formula; symmetry; system; theory; remark; ionization energy [eV]
Ga4TeSeS2; Pm; 2D form, thickness 1 layer; r2SCAN+D3(BJ)-ATM; doubtful; 5.54
FrLuS2; -; (11-20) film, about 8 Å thick (on the ordered crystal's own axes), with Cs for the outermost Fr; HISS; -; 5.13
trigonal Na3InCl6; P-31c; (0001) surface, 18.5 Å film; GGA-PBEsol; -; 8.23
magnesium zinc sulfide (MgZnS2); Pmc2_1; (0 1 0)-oriented surface, d_slab = 13.5 Å; r²SCAN; -; 6.29
copper germanium sulfide (Cu2GeS3); Imm2; (0 1 0)-oriented surface, d_slab = 16.5 Å; HSE; -; 5.30
cesium sodium scandium hydride (Cs2NaScH6); -; slab cut parallel to the (110) plane, roughly 9 Å in thickness, outermost H sites occupied by Br; optB88-vdW; -; 4.99
barium scandium gold telluride (BaScAuTe3); Cmcm; (1 1 0)-oriented surface, d_slab = 8.3 Å; DFT-LDA; -; 4.56
manganese rhodium chloride (MnRhCl6); C2; 2D form, N = 2 layers; r²SCAN; -; 6.83
HgBr2; P-3m1; sheet, 2 layers; r2SCAN+D3(BJ); -; 7.25
H3CdSI3; P1; 2D form, thickness 1 layer; r2SCAN+D3(BJ); doubtful; 6.14
Al5PAsSb3(0 1 0) surface; Imm2; d_slab = 6.3 Å; HSE12; -; 5.37
CdZn2Se3; Cc; (010) surface, 18.4 Å film; GGA-PBEsol; -; 5.62
PbBrI(0 1 0) surface; Pnma; d_slab = 11.2 Å; r2SCAN+rVV10; -; 6.80
intermetallic Ba2SnBi2(1 0 0) surface; Cmc2_1; d_slab = 7.0 Å; HSE; doubtful; 2.99
lanthanum gold sulfide (LaAuS2); R-3m; (10-10)-oriented surface, d_slab = 7.7 Å; HSE; -; 4.67
Sb6S4Se2Te3; Cm; 2D form, N = 2 layers; HLE17; doubtful; 6.04